DFT results

Within DD-PBE0 on HSE06 geometries, the V_N-Fe_Ga complex in hexagonal GaN (charge 0, spin 2, about Cs symmetry, nucleus: Ga with 3 N at 1.94 to 1.96 Å, 3.05 Å from the atom with the most spin, mean of 2 alike) (remark: the isotropic part lacks core polarization) is found to have a ⁶⁹Ga isotropic hyperfine coupling of -5.17 MHz and a ⁶⁹Ga anisotropic hyperfine parameter b (A∥ = a + 2b) of -0.28 MHz.
Hf–O bond cleavage in Hf(OH)3-OHf(OH)3 (a cluster model of HfO2) by HF2⁻ in aqueous solution (3 additional explicit waters, etchant concentration 1 mol/L, via initial coordination of the entering group to the metal) was studied in PBE0-D3(BJ)/SMD//B3LYP-D4 (remark: this method missed its lab check; includes the metal's uptake of water; the metal may hold too few waters; forms with a further bridge, which can be much lower, were left out), where its third-intermediate free energy relative to infinitely separated reactants (non-water ligand added to the metal, bond still intact, T = 25 °C) equals -137.2 kJ mol⁻¹, its G(TS4) − G(separated reactants) for Hf-O cleavage at 25 °C equals -93.9 kJ mol⁻¹ and its relative Gibbs energy of the post-reaction complex (25 °C, separated reactants as zero) equals -100.9 kJ mol⁻¹.
A Zn atom (bonded to 4 O; to 3 O without the defect; 2.39 Å from the defect) at interstitial H (charge -1; as a hydroxyl; nearest metals Zn at 2.3 Å, Zn at 2.4 Å, Zn at 2.5 Å, In at 2.8 Å and Zn at 3.0 Å) in amorphous In-Zn oxide (In:Zn = 1:2) was studied in DFT-r2SCAN (remark: not checked against measurements; a learned potential made the glass; metals trap two of the electrons, and in HSE06 such forms are almost never as stable as charge +1; without the cell's charged background, about 0.2 eV higher per unit of positive charge; with the core hole its sign may differ), where its Zn 1s XPS binding energy shift (initial-state approximation) referenced to the mean of all Zn sites in the defect-free film equals -0.12 eV and its ΔEB(Zn 1s, initial state) with respect to the same site in the defect-free cell equals -0.87 eV.
an O vacancy near the amorphous Al2O3/β-Ga2O3(-201) interface (1.1 Å into the β-Ga2O3 from interface 1) was studied in DFT-HSE06 (remark: one site in one model; a metastable level; this method missed its lab check), where its (+2/+1) charge-state transition level above the valence-band edge of β-Ga2O3 equals 2.77 eV and its (+1/0) charge-state transition level above the valence-band edge of β-Ga2O3 equals 1.99 eV.